Calculated properties

HSE06+D3 gives ordered In0.5Ga0.5Te0.5S0.5 in #6 (Pm order with 0% unlike pairs) an energy relative to the Pm order with 100% unlike pairs of 7.456 meV/atom.